Simulation summary

Task: estimate the PBEsol result for Co2AlSi3 (P-4m2).
Answer: line resistivity at 8 nm linewidth and 300 K (square cross-section) 26.0 uOhm cm

Q: What does PBEsol give for ThRu2Ge2 (I4/mmm)?
A: The line resistivity at 8 nm linewidth and 300 K (square cross-section) is 20.3 uOhm cm.

Task: estimate the PBEsol result for Li2Pt2B (Pbam).
Answer: line resistivity at 8 nm linewidth and 300 K (square cross-section) 39.5 uOhm cm

Task: estimate the PBEsol result for LiLaSb2 (I4/mmm).
Answer: line resistivity at 8 nm linewidth and 300 K (square cross-section) 51.6 uOhm cm

Task: estimate the PBEsol result for Os2VGa (Fm-3m).
Answer: line resistivity at 8 nm linewidth and 300 K (square cross-section) 51.0 uOhm cm

Task: estimate the PBEsol result for Sc2NCl (P63/mmc).
Answer: line resistivity at 8 nm linewidth and 300 K (square cross-section) 34.4 uOhm cm

Task: estimate the PBEsol result for SrPtAl2Si (I4mm).
Answer: line resistivity at 8 nm linewidth and 300 K (square cross-section) 28.6 uOhm cm

Task: estimate the PBEsol result for Na2PdF (R-3m).
Answer: line resistivity at 8 nm linewidth and 300 K (square cross-section) 18.9 uOhm cm